monoclinic NbCrTe5(010) in #11, 9.3 Å film | HISS | largest spin moment on one atom: 3.644 μB
trigonal Ga3Al3N4P2 in #156, carbon incorporated on the nitrogen sublattice (site 3 of 4), 1 in 12 | PBEsol | density of states within about 0.4 eV of the Fermi level: 0.060 states/eV per atom
In2ZrI6 in R-3 | rVV10 | elastic constant C33: 21.91 GPa | elastic constant C44: 8.57 GPa | Poisson's ratio (Hill average): 0.342
rhombohedral HfZr3MoC5 in #160, fluorine incorporated on the carbon sublattice (site 3 of 5), 1 in 15 | r²SCAN | density of states within about 0.4 eV of the Fermi level: 0.256 states/eV per atom
monoclinic TeAsI in #12, phosphorus incorporated on the arsenic sublattice, 1 in 12 | HSE06+D3(BJ) | calculated widest gap near the Fermi level: 0.924 eV | calculated gap between filled and empty levels: 0.924 eV
monoclinic Zr5TaSb2 in #15, phosphorus incorporated on the antimony sublattice, 1 in 8 | r2SCAN+SOC (remark: doubtful: it includes the strain energy of another functional's geometry) | substitution energy: -0.38 eV
Al6AsSb5 in Cm, neutral Sb vacancy (site 3 of 5), 48-atom cell, from the pure elements | OFR2 (remark: doubtful: it includes the strain energy of another functional's geometry) | formation energy: 3.71 eV
tetragonal Ga5As4Sb in #82 | PET-OMat-S+D3(BJ) (machine-learned potential) | bulk modulus: 62 GPa
rhombohedral Mg5Zn(10-10) in #155, 6.2 Å film | HSE06 | density of states within about 0.2 eV of the Fermi level: 0.339 states/eV per atom
Pt2SSe3, neutral platinum on the selenium site (site 1 of 2) in a sheet, 24-atom cell, from the pure elements | MS2 (remark: doubtful: it includes the strain energy of another functional's geometry) | formation energy: 2.37 eV
rhombohedral BaPdAgZn in #160 | PBEsol | elastic constant C13: 27.70 GPa | elastic constant C33: 72.32 GPa | elastic constant C44: 14.83 GPa | Poisson's ratio (Hill average): 0.317 | longitudinal speed of sound in a polycrystal: 3.302 km/s | transverse speed of sound in a polycrystal: 1.709 km/s
In3N2P in Cc, As substituting for P, 1 in 6 | HSE06 | calculated gap between filled and empty levels: 0.172 eV
PtTa2S4Se2, chlorine incorporated on the selenium sublattice in a sheet, 1 in 10 | r²SCAN | density of states within about 0.4 eV of the Fermi level: 0.125 states/eV per atom
InGa4P5 in R3m, (11-20) surface, 3.9 Å film | HSE06 | mean distance to the nearest neighbour: 2.310 Å | distance between the film's outermost nuclei: 2.722 Å | shortest distance between two atoms: 2.284 Å
triclinic Sn2Si4C3Ge3 in #1, neutral silicon vacancy (site 4 of 4), 24-atom cell, from the pure elements | r2SCAN+SOC (remark: doubtful: it includes the strain energy of another functional's geometry) | formation energy: -0.18 eV
orthorhombic PbSn3Te4 in #65 | SOGGA | calculated gap between filled and empty levels: 0.000 eV